Computed values

compound & symmetry & functional & bulk modulus K [GPa] \\
\hline
matlockite (PbClF) & P4/nmm & DFT (r2SCAN) & 56 \\
CuGa5Te8 & P-42m & DFT (r2SCAN) & 36 \\
Al2Te3 & Cc & r2SCAN+rVV10 & 31 \\
ScZnIn & P-62m & DFT (r2SCAN) & 78 \\
KZnScTe3 & Cmcm & DFT (r2SCAN) & 23 \\
InGaN2 & Pna21 & DFT (r2SCAN) & 166 \\
Sr3GaGe3 & Imm2 & DFT (r2SCAN) & 45 \\
Er2Cu2Pb & P4/mbm & DFT (r2SCAN) & 80 \\
spinel CdFe2O4 & Fd-3m & r2SCAN+U & 170 \\
CdAlSbSe & R3m & r2SCAN+rVV10 & 55 \\
MgNiAs2O7 & P2_1/c & r2SCAN+U & 113 \\
RbCr3O8 & C2/m & r2SCAN+U & 32 \\
Mg2InTaO6 & R3 & DFT (r2SCAN) & 169 \\
HfZr4N5 & R-3m & DFT (PBEsol) & 269 \\
Li2TiCl6 & P-31m & r2SCAN+rVV10 & 19 \\
Ni2P2O7 & C2/m & r2SCAN+U & 150 \\